Within r2SCAN, Zn_i at the Ga core of the perfect 60° dislocation in cubic GaAs (F-43m) (Burgers vector 1/2⟨110⟩, line along ⟨110⟩, glide plane (111), core structure: glide set, with a 5/7 ring and a single period, one defect per 16.0 Å of line) (remark: not checked against measurements) is found to have a charge transition level ε(0/-2) at the dislocation core, relative to the bulk VBM of 0.55 eV and a (+2/0) transition level above the bulk valence band maximum for the defect in bulk material of 0.55 eV.
Within r2SCAN, indium on the silicon sublattice at the C-core 90° Shockley partial dislocation in cubic SiC (F-43m) (Burgers vector 1/6⟨112⟩, line along ⟨110⟩, glide plane (111), core structure: glide set, with the double-period reconstruction, one defect per 12.3 Å of line) (remark: not checked against measurements) is found to have a (0/-1) transition level above the bulk valence band maximum for the defect in bulk material of 0.29 eV.
Sodium on the aluminum sublattice at a threading edge dislocation with b = 1/3⟨11-20⟩ in hexagonal AlN (P6<sub>3</sub>mc) (Burgers vector 1/3⟨11-20⟩, line along [0001], glide plane (1-100), core structure: 4 ring, one defect per 10.0 Å of line) was studied in r2SCAN (remark: not checked against measurements), where its charge transition level ε(0/-1) at the dislocation core, relative to the bulk VBM equals 0.90 eV, its charge transition level ε(-1/-2) at the dislocation core, relative to the bulk VBM equals 1.66 eV, its (+1/0) transition level above the bulk valence band maximum for the defect in bulk material equals 0.54 eV, its (0/-1) transition level above the bulk valence band maximum for the defect in bulk material equals 0.85 eV and its (-1/-2) transition level above the bulk valence band maximum for the defect in bulk material equals 1.41 eV.